DFT results

Compound, Symmetry, System, Theory, Remark, Result
diamond (carbon), -, substitutional aluminum impurity (Al_C), r2SCAN with HSE06 band edges, the host's gap may be too narrow; this method missed its lab check, transition level above valence band (+1/0) 0.45 eV; transition level below conduction band (+1/0) 4.85 eV; transition level above valence band (0/-1) 1.23 eV; transition level below conduction band (0/-1) 4.06 eV
gaseous HfCl(NMe2), -, name: chloro(dimethylamido)hafnium, ωB97X-D3(BJ), -, Hf-Cl distance 2.337 Å; Hf-N distance 1.987 Å; Cl-Hf-N angle 134 degrees
atomic chlorine on the bare Ru(0001) surface, -, coverage of 0.99 × 10¹⁴ cm⁻², r2SCAN+rVV10, -, shortest bond from adsorbate Cl to surface Ru 2.46 Å
diamond-cubic Ge, Fd-3m, "Sn on Ge's site, neutral", GGA-PBEsol, the host's gap nearly or wholly closes in this functional, stretching force constant between Sn and Ge (the 4 nearest Ge) 7.1 eV/Å²
a-SiO2 with an OH site density of 4.1 sites/nm², -, "reaction Ru(tmm)(CO)3 → Ru(tmm)(CO)2* + CO (Ru(tmm)(CO)3 = tricarbonyl(trimethylenemethane)ruthenium) at a full inhibitor layer of (tert-butyl)(dimethylamino)dimethylsilane (bound by SiMe2(tBu)(NMe2) + H* → SiC6H15* + C2H7N; 2.1 per nm²), less one molecule per cell,, 1.45 nm² supercell, gas pressure 10 Pa", transition-state theory on r2SCAN+rVV10, not checked against measurements; one patch of a glass that a learned potential made; the slab has a lower form; with estimated vibrations, Arrhenius activation energy of the reaction from the adsorbed state (250 °C) 1.75 eV; log10 of the prefactor of the reaction from the adsorbed state in s⁻¹ (250 °C) 11.9; log10 of the rate constant of the reaction from the adsorbed state in s⁻¹ (250 °C) -4.9; log10 of the reverse rate constant in s⁻¹ (250 °C) 10.7; log10 of the reaction probability per collision (250 °C) -17.2
gas-phase dissociative ionization e⁻ + Zr(vinyl)(OMe)3 → Zr(OMe)3 + C2H3⁺ + 2 e⁻, -, -, B2GP-PLYP-D3(BJ)//ωB97X-D3(BJ), not checked against measurements, thermochemical threshold energy at 0 K 12.04 eV
a-HfO2 with an OH site density of 6.7 sites/nm², -, "pyrrole adsorbed, 1.19 nm² surface unit cell", HSE06-D3(BJ)//r2SCAN+rVV10, not checked against measurements; one patch of a glass that a learned potential made, molecular adsorption energy (negative if bound) -0.96 eV
"SiMe3(NHSiMe3) adsorbed on fluorinated α-Al2O3(0001), with 15.3 bridging F per nm²", -, molecularly adsorbed at 0.73 per nm², rev-vdW-DF2//r2SCAN+rVV10, not checked against measurements, adsorption energy (negative if bound) -0.41 eV
subsurface O interstitial in IrAl(110) (Al/Ir termination), -, "O coverage 9.8 atoms/nm² (5 per cell), most weakly bound atom at its most stable site 2.15–4.3 Å below the surface, the rest staying adsorbed", rev-vdW-DF2, "a whole plane shifted sideways, so it may depend on the slab's size; metastable, as a structure with a displaced host atom lies lower", "largest displacement of a host atom (in the cell, from all its O atoms together) 0.81 Å; strain energy of the host lattice (in the cell, from all its O atoms together) 3.53 eV"
zinc-blende indium phosphide, "F-43m, no. 216", vanadium-on-indium substitution, DD-RSH-CAM, -, "distance from the V atom to its nearest neighbour, P (charge 0) 2.43 Å; displacement of the V atom from the lattice site (charge 0) 0.06 Å; distance from the V atom to its nearest neighbour, P (charge -1) 2.48 Å; displacement of the V atom from the lattice site (charge -1) 0.09 Å"
"fluorinated anatase TiO2(101), with 10.3 F per nm²", -, "reaction Ti* + 4 F* + 3 Al(CH3)3(g) → Ti vacancy + TiF(CH3)3(g) + 3 AlF(CH3)2(g) at a top Ti atom (originally bonded to 4 O and 2 F), surface unit cell of 1.16 nm²", HSE06-D3(BJ)//r2SCAN+rVV10, r2SCAN+rVV10 missed its lab check on which materials etch, overall reaction energy per atom removed 3.92 eV
amorphous InGaZnO4 with a low mass density of 5.24 g cm⁻³, -, "O atom (bonded to 3 Zn; 3.00 Å from the defect) at an O vacancy holding one H (charge -1; as H on metal; the missing O was bonded to 1 In and 2 Zn; nearest metals In at 1.7 Å, Zn at 1.8 Å, Zn at 1.9 Å, Zn at 2.5 Å and Zn at 3.2 Å)", LAK on r2SCAN geometries, "such values missed their lab check; a learned potential made the glass; metals trap two of the electrons, and in HSE06 such forms are almost never as stable as charge +1", quadrupole coupling C_Q of ¹⁷O 3.76 MHz
amorphous In-Ga-Zn oxide (In:Ga:Zn = 3:2:1), -, "In atom (bonded to 5 O; 3.19 Å from the defect) at interstitial H (charge -1; as H on metal; nearest metals In at 1.9 Å, In at 1.9 Å, Zn at 2.7 Å, In at 3.2 Å and In at 3.3 Å)", r2SCAN meta-GGA, "such values missed their lab check, which had only other elements; a learned potential made the glass; usually not the lowest form at this charge", quadrupole coupling C_Q of ¹¹⁵In 176 MHz; field-gradient asymmetry η 0.69
Si(111) with one chemisorbed chlorine atom on every atop site, -, "recoil ejection of Cl from the surface, kick 25° from the outward normal at a random open azimuth to the Cl atom, which has 1 Cl-Si bond to the surface and is outermost, 1.15 nm² cell at 0 K", r2SCAN meta-GGA, on a coarse k-mesh that may miss the band edges, calculated band gap of the slab (before the kick) 1.36 eV
beta-Si3N4, P63/m, "Si on N's site next to interstitial H, charge +1, spin 1/2, on the N site with 3 Si at a mean 1.74 Å, about Cs symmetry, nucleus: N with 3 Si at 1.68 to 1.73 Å, 3.12 Å from the atom with the most spin", PBEsol on HSE06 geometries, this charge is never the stable one, isotropic ¹⁴N hyperfine coupling a 13.1 MHz; axial ¹⁴N hyperfine coupling b (A∥ = a + 2b) 2.06 MHz; quadrupole coupling eQVzz/h of ¹⁴N -1.85 MHz; net spin on the atom (in its Voronoi cell) 0.046 electrons
reaction Rh(CH3CH(CH2)CH3)F* → RhF* + CH3CH(CH2)CH3* on Al/Rh-terminated RhAl(110), -, -, harmonic transition-state theory on r2SCAN+rVV10//rev-vdW-DF2, the same calculation in rev-vdW-DF2 missed its lab check on barriers; further bonds break past the saddle, "log10 of the forward rate constant in s⁻¹ (200 °C) 2.1; log10 of the forward rate constant in s⁻¹ (300 °C) 4.0; log10 of the forward rate constant in s⁻¹ (400 °C) 5.4; log10 of the backward rate constant in s⁻¹ (300 °C, per site at unit coverages) 11.2"